First-principles data

Calculations on FeCo₂Pd₂ [I4/mmm, #139] with DFT-r2SCAN yield a maximum local moment m_max of 3.26 Bohr magnetons, a Js of 1.39 T, a magnitude of the spin polarisation P at the Fermi energy of 55 % and a lowest energy among non-FM spin configurations, referenced to FM of 80 meV per magnetic atom.

With DFT-r2SCAN, we obtain for LaMoN3 [Cm] a magnetization M of 0.0 μB per atom.

Calculations on MgTe [P-3m1] with r2SCAN+rVV10 yield an elastic shear modulus of 9 GPa and a Young modulus of 24 GPa.

Calculations on CmCoAl [Imma] with DFT-r2SCAN yield a crystal density of 10.36 g/cm^3, an energy relative to competing phases of 76 meV per atom, a cohesive energy of the solid of 4.32 eV atom⁻¹ and a N(EF) of 0.41 per eV per atom.

Calculations on Mn₃Ni [P4̄m2, #115] with DFT-r2SCAN yield a calculated E_gap of 0.0 eV.

With r2SCAN+U, we obtain for Cr2WO4Cl4 [I41/amd] a magnetization M of 0.0 μB per atom.

Calculations on InAlSi2S6 [R3] with DFT-r2SCAN yield a magnetization M of 0.0 μB per atom.

With DFT-HSE06, we obtain for Mg₃MnO₄ [R3̄m, #166] a calculated smallest direct band-gap energy Eg,dir of 4.28 eV.

With r2SCAN+DMFT at 600 K with a fixed double counting, paramagnetic, we obtain for Ti₄Fe₃Rh₄Sn₄ [P4̄3m, #215] (double counting: fixed, bands: r2scan, kelvin: 600) a band gap of the paramagnetic state from DMFT of 0.0 eV, a largest dynamically screened local magnetic moment along a single axis in the paramagnetic phase (DMFT) of 1.08 Bohr magnetons and a largest equal-time local moment along one axis in DMFT of 1.91 Bohr magnetons.

With r2SCAN+U, we obtain for Ni3FeGaTcO8 [R3m] a volume per atom of 10 Å³ per atom.

With r2SCAN+rVV10, we obtain for CrBi3As [C2/c] a crystal density of 8.72 g/cm^3, an energy relative to competing phases of 74 meV per atom, a cohesive energy of the solid of 2.98 eV atom⁻¹ and a N(EF) of 0.25 per eV per atom.

Calculations on Na3HgBiO [Cmcm] with DFT-r2SCAN yield a calculated E_gap of 0.0 eV.

As measured, V2O4 (monoclinic distorted rutile, P21/c) has a formation enthalpy of -341.2 kcal/mol, or -2.466 eV/atom (298.15 K). Calculations on vanadium(IV) oxide (VO₂) [Pca2₁, #29] with r2SCAN+U yield an enthalpy of formation of -2.5 eV atom⁻¹.

Calculations on BaNi₂Cl₆ [P1̄, #2] with r2SCAN+U yield an enthalpy of formation of -1.6 eV atom⁻¹.

Calculations on Mg2Sc2Te5 [C2/m] with r2SCAN+rVV10 yield a calculated E_gap of 0.8 eV.

Calculations on HfZn₃ [P3̄m1, #164] with DFT-r2SCAN yield a bulk modulus B0 of 113 GPa.

With DFT-r2SCAN, we obtain for Y2Ge [I212121] a maximum local moment m_max of 0.33 Bohr magnetons, a Js of 0.01 T, a magnitude of the spin polarisation P at the Fermi energy of 1 % and a lowest energy among non-FM spin configurations, referenced to FM of -27 meV per magnetic atom.

Calculations on BiGaTiS₅ [P3, #143] with r2SCAN+rVV10 yield a magnetization M of 0.0 μB per atom.

With DFT-r2SCAN, we obtain for Ti₂Co₃RhIn₂ [Pn3̄m, #224] a crystal density of 8.63 g/cm^3, an energy relative to competing phases of 9 meV per atom, a cohesive energy of the solid of 4.61 eV atom⁻¹ and a N(EF) of 0.33 per eV per atom.

Experimentally, SrF2 (fluorite, Fm-3m) has a bulk modulus of 69.87 GPa (300 K, adiabatic, ultrasonic pulse). With DFT-r2SCAN, we obtain for strontium difluoride (SrF₂) [P6₃mc, #186] a bulk modulus B0 of 46 GPa.

With r2SCAN+U, we obtain for CaAgVO4 [P-1] (no spin) a crystal density of 4.67 g/cm^3.

With AFQMC on cohesion (with the RPA's size correction), we obtain for Be₂CON₂ [Pmc2₁, #26] an auxiliary-field QMC cohesive energy E_coh of 5.88 eV atom⁻¹ and a correlation share of E_coh of 32 %.

With r2SCAN+D4, we obtain for the (101̄7) face of GaSbPo₂ [R3̄m, #166] an E_vac − EF of 4.1 eV.

With DFT-r2SCAN, we obtain for the (101̄0) face of Hf₃IrC₂ [P6₃/mmc, #194] an E_vac − EF of 3.9 eV.

Calculations on KFeSiO4 [Cc] (start: r²SCAN) with spin-polarised G₀W₀@r2SCAN (with r2SCAN+U's spin-orbit coupling added) yield a r2SCAN+G0W0 band gap with SOC of 5.23 eV, an energy separation between spin-up and spin-down conduction band minima from single-shot GW on r2SCAN with SOC of 0.00 eV and an E(lowest empty d) − E_CBM (G₀W₀/r²SCAN + SOC) of 0.00 eV.

Calculations on Ti6O [P-31m] with DFT-r2SCAN yield a magnetization M of 0.0 μB per atom.

Calculations on the (041) face of BeZnP₂ [Cmcm, #63] with DFT-r2SCAN yield an E_vac − EF of 5.1 eV.

With DFT-r2SCAN, we obtain for FeInTeO₆ [P4̄2₁m, #113] an enthalpy of formation of -1.5 eV atom⁻¹.

Calculations on B₂₉P [P1, #1] (no spin) with DFT-r2SCAN yield an enthalpy of formation of 0.0 eV atom⁻¹.

Calculations on NiTi₂Te₅ [Pm, #6] with r2SCAN+rVV10 yield a crystal density of 6.43 g/cm^3, an energy relative to competing phases of 10 meV per atom, a cohesive energy of the solid of 4.08 eV atom⁻¹ and a N(EF) of 0.39 per eV per atom.

Calculations on Ta₃Te [P4/nmm, #129] with DFT-r2SCAN yield a magnetization M of 0.0 μB per atom.

With DFT-r2SCAN, we obtain for Y₂Fe₈Os₃Be₆ [R3̄m, #166] an elastic shear modulus of 70 GPa and a Young modulus of 181 GPa.